Simulation summary

HfVSe2Te2 [P-6m2] was studied in rVV10, where its density of electronic states g(E) within roughly 0.2 eV on either side of the Fermi level equals 0.526 states/eV per atom, its spin polarisation in the vicinity of the Fermi level equals 24.80 %, its C11 equals 26.38 GPa, its C12 equals 65.40 GPa, its C13 equals 19.61 GPa and its C33 equals 47.92 GPa.
Within optB88-vdW, BaZn4Si3 [P4/mmm] is found to have a density of electronic states g(E) within roughly 0.2 eV on either side of the Fermi level of 0.239 states/eV per atom.
NbRh [P2/m] (at 3 GPa) was studied in HSE, where its density of electronic states g(E) within roughly 0.2 eV on either side of the Fermi level equals 0.766 states/eV per atom.
fluorite-type PtGa2 [Fm-3m] (+1% uniaxial strain along [001]) was studied in TPSS, where its density of electronic states g(E) within roughly 0.2 eV on either side of the Fermi level equals 0.386 states/eV per atom, its Fermi-surface average of v_F equals 10.44 10⁵ m/s, its elastic strain energy equals 0.200 meV/atom and its uniaxial stress (tension positive) equals 0.345 GPa.
Within GGA-PBEsol, NbVB8 [C2/m] is found to have a density of electronic states g(E) within roughly 0.2 eV on either side of the Fermi level of 0.308 states/eV per atom.
Ca2IrNi [R3m] was studied in HSEsol, where its density of electronic states g(E) within roughly 0.2 eV on either side of the Fermi level equals 0.510 states/eV per atom, its spin polarisation in the vicinity of the Fermi level equals -25.03 % and its max. atomic spin moment m_s equals 0.147 μB.
LaFe2Ge2 [I4/mmm] was studied in r2SCAN+SOC, where its density of electronic states g(E) within roughly 0.2 eV on either side of the Fermi level equals 0.691 states/eV per atom.
Within v2-sregTM, Ga3Al2N4P [R3m] is found to have a density of electronic states g(E) within roughly 0.2 eV on either side of the Fermi level of 0.071 states/eV per atom.
Within HSE, BaSr2In [I4/mmm] is found to have a density of electronic states g(E) within roughly 0.2 eV on either side of the Fermi level of 0.706 states/eV per atom, a polycrystalline shear modulus in the Voigt-Reuss-Hill approximation of 10.03 GPa, a polycrystalline Young's modulus (Hill) of 24.75 GPa, a C11 of 31.16 GPa, a C12 of 5.98 GPa and a C13 of 11.86 GPa.
Within SOGGA, ZrPd [Cmcm] is found to have a density of electronic states g(E) within roughly 0.2 eV on either side of the Fermi level of 0.771 states/eV per atom and a Fermi-surface average of v_F of 2.519 10⁵ m/s.
Within GGA-PBEsol, Ti3C2N [I4/mmm] is found to have a density of electronic states g(E) within roughly 0.2 eV on either side of the Fermi level of 0.265 states/eV per atom, a polycrystalline shear modulus in the Voigt-Reuss-Hill approximation of 206.9 GPa, a polycrystalline Young's modulus (Hill) of 497.6 GPa, a C11 of 542.2 GPa, a C12 of 165.5 GPa and a C13 of 126.6 GPa.
BaMoN2 [P4/nmm] (fixed BaSnN2 cell) was studied in GGA-PBEsol, where its density of electronic states g(E) within roughly 0.2 eV on either side of the Fermi level equals 0.883 states/eV per atom.
TiPd2 [I4/mmm] was studied in WC, where its density of electronic states g(E) within roughly 0.2 eV on either side of the Fermi level equals 0.708 states/eV per atom and its Fermi-surface average of v_F equals 3.131 10⁵ m/s.
Ca2AgIn [P4/mmm] was studied in MS0, where its density of electronic states g(E) within roughly 0.2 eV on either side of the Fermi level equals 0.621 states/eV per atom.
Within GGA-PBEsol, Cu5Ga [Cmmm] is found to have a density of electronic states g(E) within roughly 0.2 eV on either side of the Fermi level of 0.323 states/eV per atom, a polycrystalline shear modulus in the Voigt-Reuss-Hill approximation of 48.57 GPa, a polycrystalline Young's modulus (Hill) of 132.1 GPa, a ν_VRH of 0.360, a polycrystalline longitudinal sound velocity of 4.937 km s⁻¹ and a shear sound speed (polycrystalline) of 2.311 km s⁻¹.
Within DFT-LDA, Y3ScO [Pm-3m] is found to have a density of electronic states g(E) within roughly 0.2 eV on either side of the Fermi level of 1.066 states/eV per atom.
Within WC, LuCu4In [F-43m] is found to have a density of electronic states g(E) within roughly 0.2 eV on either side of the Fermi level of 0.112 states/eV per atom.
Within DFT-LDA, TaPd [P4/nmm] (+3% biaxial strain parallel to (001), zero out-of-plane strain) is found to have a density of electronic states g(E) within roughly 0.2 eV on either side of the Fermi level of 0.617 states/eV per atom and a Fermi-surface average of v_F of 4.148 10⁵ m/s.
InAl2NAs2 [P3m1] was studied in HSE, where its density of electronic states g(E) within roughly 0.2 eV on either side of the Fermi level equals 0.067 states/eV per atom.
TaWGeSi3 [P4mm] was studied in GGA-PBEsol, where its density of electronic states g(E) within roughly 0.2 eV on either side of the Fermi level equals 0.229 states/eV per atom, its polycrystalline shear modulus in the Voigt-Reuss-Hill approximation equals 167.6 GPa, its polycrystalline Young's modulus (Hill) equals 393.8 GPa, its C11 equals 340.2 GPa, its C12 equals 142.4 GPa and its C13 equals 99.66 GPa.
RhCuAl6 [P4/mmm] was studied in GGA-PBEsol, where its density of electronic states g(E) within roughly 0.2 eV on either side of the Fermi level equals 0.399 states/eV per atom.
Within HSE12, La2Ag4ZnIn3 [Amm2] (strained +6.75% in shear between [100] and [010]) is found to have a density of electronic states g(E) within roughly 0.2 eV on either side of the Fermi level of 0.491 states/eV per atom, an elastic strain energy of 12.97 meV/atom and a τ of 2.291 GPa.
Within optB88-vdW, SrMgIn2Zn2 [P-3m1] is found to have a density of electronic states g(E) within roughly 0.2 eV on either side of the Fermi level of 0.415 states/eV per atom.
Within GGA-PBEsol, HfTiRuN3 [I4mm] is found to have a density of electronic states g(E) within roughly 0.2 eV on either side of the Fermi level of 0.390 states/eV per atom, a direction-averaged Drude plasma frequency of 5.035 eV, an intraband plasma energy for polarisation parallel to the basal plane of 5.983 eV, a ħω_p,c of 2.108 eV, a product of resistivity and electron mean free path, averaged over directions of 11.98 10⁻¹⁶ Ω m² and a basal-plane ρλ of 8.527 10⁻¹⁶ Ω m².